Computed values

Task: estimate the DFT (r2SCAN) result for tetragonal PtRh2Ni (No. 99).
Answer: Weiss constant θ 108 K

Task: estimate the r2SCAN with HSE06 band edges result for a substitutional Tm impurity at the Li site in rhombohedral NbTaLi2O6 (No. 146) (site 3a at 0 0 0) (remark: further charges may be stable; 4f levels left out).
Answer: trap depth E_c − E_t (2+/+) 0.69 eV

Task: estimate the DFT (r2SCAN) result for Co2Te5 (C2/c).
Answer: Curie point temperature 237 K, molecular-field ordering temperature 265 K, Weiss constant θ 265 K and energy width of the spin-wave spectrum 372 meV

Task: estimate the r2SCAN with spin–orbit coupling result for cubic RhMgBa2O6 (No. 225).
Answer: orbital magnetic moment of rhodium with spins along c 0.011 Bohr magnetons, orbital moment per Rh atom (M ∥ a) 0.012 Bohr magnetons and orbital moment per O atom (M ∥ a) 0.006 Bohr magnetons

Q: What does r2SCAN+rVV10 give for monoclinic PdS2O8 (No. 12) (at 600 K)?
A: The lattice thermal conductivity along the a axis is 1.2 W/m-K, the lattice thermal conductivity along the b axis is 0.44 W/m-K and the lattice thermal conductivity along [001] is 7.9 W/m-K.

Q: What does DFT (r2SCAN) give for Hf2ZrNi2AuZn3 (Amm2)?
A: The V_zz(Hf) is 8.91 ×10²¹ V/m², the Hf quadrupolar asymmetry parameter η_Q is 0.00, the abs(C_Q) for Hf is 726 MHz and the highest nuclear quadrupole resonance frequency of hafnium is 156 MHz.

Task: estimate the GW (G₀W₀@HSE06) result for Cu2HgSiTe3S (Cm).
Answer: calculated E_g 1.03 eV

Q: What does DFT (r2SCAN) give for trigonal PdMgTeO6 (No. 163)?
A: The polaron mass for electrons is 5.2 m₀ and the m* (hole polaron) is 9.8 m₀.

Q: What does r2SCAN with spin–orbit coupling give for tetragonal Pt6MnSb (No. 123)?
A: The magnetocrystalline anisotropy K is 3.27 MJ/m³ and the magnetic anisotropy ΔE is 2.6 meV per magnetic atom.

Q: What does DD-RSH-CAM give for As on Ga's site in Ga4Sb3As (P-43m) (remark: further charges may be stable)?
A: The trap level E_t − E_v (2+/+) is 0.06 eV, the trap depth E_c − E_t (2+/+) is 0.40 eV, the trap level E_t − E_v (+/0) is 0.36 eV and the trap depth E_c − E_t (+/0) is 0.11 eV.

Q: What does r2SCAN+rVV10 give for tetragonal SnHgTl2S4 (No. 121)?
A: The Tl quadrupolar asymmetry parameter η_Q is 0.18, the V_zz(Hg) is -13.9 ×10²¹ V/m², the Hg quadrupolar asymmetry parameter η_Q is 0.00, the abs(C_Q) for Hg is 130 MHz and the highest nuclear quadrupole resonance frequency of mercury is 65.2 MHz.

Q: What does DFT (r2SCAN) give for berlinite (aluminium orthophosphate) (No. 152)?
A: The √⟨u²⟩ per Cartesian component for Al at 0 K is 0.046 Å, the √⟨u²⟩ per Cartesian component for P at 0 K is 0.042 Å and the √⟨u²⟩ per Cartesian component for O at 0 K is 0.062 Å.

Task: estimate the r2SCAN+rVV10 result for RbGdMgTe3 (Cmcm).
Answer: Neel temperature 1.9 K and molecular-field ordering temperature 6.6 K

Task: estimate the DFT (r2SCAN) result for Ca2IrGa2 (C2/c).
Answer: abs(C_Q) for Ir 216 MHz and highest nuclear quadrupole resonance frequency of iridium 118 MHz

Task: estimate the DFT (r2SCAN) result for triclinic AgSn4P6O24 (No. 2) (at 300 K).
Answer: κ_L along a in a single 100 nm grain 1.4 W/m-K, lattice thermal conductivity along the b axis within a single 100 nm grain 1.4 W/m-K and lattice thermal conductivity κ_L of an individual 100 nm crystallite along the c axis 1.6 W/m-K

Q: What does r2SCAN+rVV10 with HSE06 band edges give for a substitutional Mn impurity at the Mg site in tetragonal Zn2HgMgSe4 (No. 121) (in the growth that favours it most)?
A: The charge-state +2 formation energy (E_F at the VB maximum) is -0.08 eV, the charge-state +1 formation energy (E_F at the VB maximum) is -0.20 eV and the charge-state 0 formation energy (E_F at the VB maximum) is 0.01 eV.

Task: estimate the r2SCAN with spin–orbit coupling result for monoclinic Mo2VKO8 (No. 15).
Answer: V orbital magnetic moment (spin quantization axis along [−0.89 0 1]) -0.042 Bohr magnetons, Mo orbital magnetic moment (spin quantization axis along [−0.89 0 1]) -0.003 Bohr magnetons, V orbital magnetic moment (spin quantization axis along [0.43 0 1]) -0.035 Bohr magnetons and Mo orbital magnetic moment (spin quantization axis along [0.43 0 1]) -0.003 Bohr magnetons

Task: estimate the DFT (r2SCAN) result for orthorhombic Al5O3N3 (No. 25) (remark: signs depend on the cell's orientation).
Answer: r51^ion 0.54 pm/V and r33^ion -0.15 pm/V

Task: estimate the r2SCAN+rVV10 with HSE06 band edges result for Pnma PbBr2(100) on Fm-3m Rb2PtCl6(110) (remark: this method missed its lab check).
Answer: conduction band lineup (film measured from the substrate) 1.22 eV

Q: What does r2SCAN with spin–orbit coupling give for orthorhombic AuPd6Fe5 (No. 71)?
A: The magnetocrystalline anisotropy K is 0.038 MJ/m³ and the magnetic anisotropy ΔE is 0.0080 meV per magnetic atom.

Task: estimate the r2SCAN with spin–orbit coupling result for monoclinic MnZnAg2O4 (No. 10).
Answer: magnetocrystalline anisotropy K 0.049 MJ/m³ and magnetic anisotropy ΔE 0.029 meV per magnetic atom

Task: estimate the r2SCAN with HSE06 band edges result for a substitutional La impurity at the Ba site in 6H-Ta2Ba4O9 (No. 176) (site 2b at 0 0 0, in the growth that favours it most) (remark: further charges may be stable).
Answer: charge-state +1 formation energy (E_F at the VB maximum) -3.56 eV and charge-state 0 formation energy (E_F at the VB maximum) 1.21 eV

Q: What does r2SCAN+rVV10 with HSE06 band edges give for R-3m Bi2Te3(0001) with a P4_2/n Ag4SiO4(101) overlayer?
A: The valence band lineup (film measured from the substrate) is -0.25 eV and the conduction band lineup (film measured from the substrate) is 1.46 eV.

Q: What does r2SCAN with HSE06 band edges give for a substitutional vanadium impurity at the Ti site in brookite titanium(IV) oxide (No. 61) (in the growth that favours it most)?
A: The charge-state 0 formation energy (E_F at the VB maximum) is 0.16 eV.

Q: What does r2SCAN+rVV10 shifted to the HSE06 gap give for triclinic C15H8Br2O3 (No. 2)?
A: The Abbe value is 7.9.

Task: estimate the DFT (r2SCAN) result for orthorhombic HgNa (No. 63).
Answer: V_zz(Hg) 6.58 ×10²¹ V/m², Hg quadrupolar asymmetry parameter η_Q 0.22, abs(C_Q) for Hg 61.6 MHz and highest nuclear quadrupole resonance frequency of mercury 31.0 MHz

Task: estimate the r2SCAN with spin–orbit coupling result for monoclinic Ir4Si5 (No. 11) (remark: The undoped crystal's own electrons and holes change the coefficient by 10 μV/K or more up to 10²¹ per cm³ at 300 K, up to 10²¹ at 600 K and up to 10²¹ at 900 K, and the second set's often at heavier doping and lower temperature too. Those values, of which some even have their sign reversed, hang on the overlap, and on giving electrons and holes the same relaxation time. HSE06 gives these bands no gap).
Answer: S (undoped, highest-σ direction, 600 K) 1 uV/K, S (undoped, highest-σ direction, 900 K) 1 uV/K and Seebeck coefficient α without doping (third most conductive axis, T = 300 K) -6 uV/K

Q: What does r2SCAN+rVV10 give for a neutral Ge vacancy in rhombohedral ordered Sn0.5Ge0.5Te (No. 160) (Ge-rich)?
A: The formation energy before relaxation is 0.16 eV.

Q: What does DFT (r2SCAN) give for tetragonal Cu3Ti2 (No. 129)?
A: The number of electrons outside the atoms per formula unit is 0.12.

Task: estimate the HSE06 with spin–orbit coupling result for hole-type charge carriers in paraguanajuatite (dibismuth triselenide).
Answer: thermopower at 900 K for a doping level of 1e+18 cm⁻³ -28 uV/K and thermopower at 900 K for a doping level of 1e+19 cm⁻³ 93 uV/K

Q: What does r2SCAN+U give for orthorhombic samarium nickel oxide?
A: The V_zz(Ni) is -0.74 ×10²¹ V/m², the abs(C_Q) for Ni is 2.91 MHz and the highest nuclear quadrupole resonance frequency of nickel is 1.59 MHz.

Task: estimate the r2SCAN with HSE06's shift result for a-Sb–Se (32 at.% Sb and 68 at.% Se).
Answer: calculated E_g (Tauc) 1.492 eV and refractive index at a wavelength of 1550 nm 3.025